Calculated properties

Compound  Space group  Case  Theory  Remark  Substitutional energy [eV]
SrYCuSe3  Cmcm  Mn substituting for Cu, 1 in 6  DFT (PBEsol)  -  0.9
Zr3Zn4Se (zirconium zinc selenide)  I4/mcm, tetragonal  iron substitutional on zinc, site fraction 1/16  DFT (PBEsol)  doubtful  0.7
Ba4In2O  I41/amd  Si substituting for In, 1 in 8  hybrid DFT (HSE06)  -  0.7
C4 Nb1 Si3  Pm, monoclinic  germanium substitutional on carbon (site 1 of 8), site fraction 1/16  r²SCAN+SOC  -  3.6
CoPtNi2Al2 intermetallic  P4mm, tetragonal  zinc substitutional on cobalt, site fraction 1/4  hybrid DFT (HSE06)  doubtful: it includes the strain energy of another functional's geometry  0.1
Sc12ZrIn3  P4/mmm  Sn substituting for In (site 2 of 2), 1 in 6  mBEEF  doubtful: it includes the strain energy of another functional's geometry  -0.4
Hf2As (hafnium arsenide)  P31m, trigonal  antimony substitutional on arsenic (site 1 of 2), site fraction 1/9  hybrid DFT (HSE06)  -  1.7
Sn2Ge9Si5  Cm  Bi substituting for Ge (site 2 of 9), 1 in 27  DFT (r2SCAN)  -  1.7
Tl2Pt2O7 pyrochlore  -  germanium substitutional on thallium, site fraction 1/8  hybrid DFT (HSE06)  doubtful: it includes the strain energy of another functional's geometry  -0.2
Ir1 Pt1 Rh1 Y3 Zn3  P3, trigonal  silver substitutional on rhodium, site fraction 1/6  r²SCAN+rVV10  -  1.1
wolframite-type ScTaO4  -  indium substitutional on tantalum, site fraction 1/8  vdW-DF-C09  doubtful: it includes the strain energy of another functional's geometry  9.8
Cl1 I1 Rb1  P-1, triclinic  barium substitutional on rubidium, site fraction 1/10  AM05  doubtful: it includes the strain energy of another functional's geometry  -1.6
B20 NiSi  P213, cubic  copper substitutional on silicon, site fraction 1/16  DFT (PBEsol)  -  -0.9
SnC2O4  C2/c  P substituting for C, 1 in 12  rVV10  -  0.0
MoRu5 intermetallic  Amm2, orthorhombic  niobium substitutional on molybdenum, site fraction 1/6  hybrid DFT (HSE06)  -  -0.3
CaMg8Pd4 intermetallic  C2/m, monoclinic  silver substitutional on palladium, site fraction 1/8  DFT (r2SCAN)  -  1.1